DFT results

With r2SCAN meta-GGA, we obtain for SrYNi2P2 (space group P-3m1) a real permittivity ε′ at 633 nm of 1.2 and an imaginary part of the dielectric constant at a wavelength of 633 nm of 12.

With r2SCAN meta-GGA, we obtain for La2Rh3Cu (space group R-3m) a real permittivity ε′ at 633 nm of -3.0 and an imaginary part of the dielectric constant at a wavelength of 633 nm of 27.

Calculations on ordered Hf0.5Ti0.5N (space group P4/mmm) with r2SCAN meta-GGA yield a real permittivity ε′ at 633 nm of -11 and an imaginary part of the dielectric constant at a wavelength of 633 nm of 2.7.

With r2SCAN meta-GGA, we obtain for InY2Zr (space group P4/mmm) a real permittivity ε′ at 633 nm of 4.3 and an imaginary part of the dielectric constant at a wavelength of 633 nm of 16.

With r2SCAN meta-GGA, we obtain for CuIr2Sc4Zn (space group R-3m) a real permittivity ε′ at 633 nm of -0.44 and an imaginary part of the dielectric constant at a wavelength of 633 nm of 9.8.

Calculations on AuRhZr2 (space group P4/mmm) with r2SCAN meta-GGA yield a real permittivity ε′ at 633 nm of -8.5 and an imaginary part of the dielectric constant at a wavelength of 633 nm of 10.

Calculations on As4La2Ni3Pt (space group P-4m2) with r2SCAN meta-GGA yield a real permittivity ε′ at 633 nm of 2.1 and an imaginary part of the dielectric constant at a wavelength of 633 nm of 15.

Calculations on LaRh2Cu2B (space group Cmm2) with r2SCAN meta-GGA yield a real permittivity ε′ at 633 nm of -0.82 and an imaginary part of the dielectric constant at a wavelength of 633 nm of 19.

Calculations on Y2Ir4CuP3 (space group P-4m2) with r2SCAN meta-GGA yield a real permittivity ε′ at 633 nm of 8.9 and an imaginary part of the dielectric constant at a wavelength of 633 nm of 18.

Calculations on Sr2Pd3CuZn4 (space group P-4m2) with r2SCAN meta-GGA yield a real permittivity ε′ at 633 nm of -13 and an imaginary part of the dielectric constant at a wavelength of 633 nm of 12.

With r2SCAN meta-GGA, we obtain for CuPd2Y3 (space group P21/m) a real permittivity ε′ at 633 nm of -4.8 and an imaginary part of the dielectric constant at a wavelength of 633 nm of 14.

Calculations on Al2MnSc6 (space group P-62m) with r2SCAN meta-GGA yield a real permittivity ε′ at 633 nm of -0.58 and an imaginary part of the dielectric constant at a wavelength of 633 nm of 13.

With r2SCAN meta-GGA, we obtain for MoAl3 (space group C2/m) a real permittivity ε′ at 633 nm of 22 and an imaginary part of the dielectric constant at a wavelength of 633 nm of 20.

With r²SCAN+rVV10, we obtain for SeTeW (space group C2/m) a real permittivity ε′ at 633 nm of 11 and an imaginary part of the dielectric constant at a wavelength of 633 nm of 7.0.

With r2SCAN meta-GGA, we obtain for BGe2Ru3Zr3 (space group P-62m) a real permittivity ε′ at 633 nm of 14 and an imaginary part of the dielectric constant at a wavelength of 633 nm of 30.

Calculations on Al3NiTa2 (space group R-3m) with r2SCAN meta-GGA yield a real permittivity ε′ at 633 nm of 5.1 and an imaginary part of the dielectric constant at a wavelength of 633 nm of 20.

With r2SCAN meta-GGA, we obtain for B2InRh5Zr2 (space group P4/mbm) a real permittivity ε′ at 633 nm of 1.8 and an imaginary part of the dielectric constant at a wavelength of 633 nm of 22.

Calculations on AuCuHf2 (space group P4mm) with r2SCAN meta-GGA yield a real permittivity ε′ at 633 nm of 8.7 and an imaginary part of the dielectric constant at a wavelength of 633 nm of 21.

Calculations on Ga4NiPd3Sr2 (space group P-4m2) with r2SCAN meta-GGA yield a real permittivity ε′ at 633 nm of -11 and an imaginary part of the dielectric constant at a wavelength of 633 nm of 12.

With r2SCAN meta-GGA, we obtain for Ga2Rh3Zn (space group P4/mmm) a real permittivity ε′ at 633 nm of 3.3 and an imaginary part of the dielectric constant at a wavelength of 633 nm of 18.

With r2SCAN meta-GGA, we obtain for Au4In3Sn3 (space group P3m1) a real permittivity ε′ at 633 nm of -26 and an imaginary part of the dielectric constant at a wavelength of 633 nm of 26.

With r²SCAN+rVV10, we obtain for BaCdSb2 (space group I4/mmm) a real permittivity ε′ at 633 nm of 8.7 and an imaginary part of the dielectric constant at a wavelength of 633 nm of 4.8.

Calculations on LaPdRuY (space group F-43m) with r2SCAN meta-GGA yield a real permittivity ε′ at 633 nm of -3.6 and an imaginary part of the dielectric constant at a wavelength of 633 nm of 18.

With r2SCAN meta-GGA, we obtain for Al2CRhTi3 (space group Fd-3m) a real permittivity ε′ at 633 nm of 0.40 and an imaginary part of the dielectric constant at a wavelength of 633 nm of 17.